| formula | symmetry | system | method | remark | mean electron mass [m_e] |
|---|---|---|---|---|---|
| Ca3ZnF8 | Pm-3m | - | PBE+D3(BJ) | - | 0.58 |
| In6Se5S | Cm | sheet, 2 layers | PBE+D3 | - | 0.16 |
| ScGaAl6N8 | F-43m | - | DFT (PBEsol) | - | 0.52 |
| Cd2HgF6 | Immm | - | PBE+D3 | - | 0.36 |
| Y2ScAl2InN6 | C2/m | - | vdW-DF-C09 | - | 0.44 |
| orthorhombic germanium selenide | - | nanosheet, number of layers: 1 | rev-vdW-DF2 | doubtful | 0.19 |
| bismuth telluroiodide | P6_3mc | - | rVV10 | - | 0.31 |
| La3Al2GaO9 | P-3m1 | - | DFT (PBE) | - | 0.60 |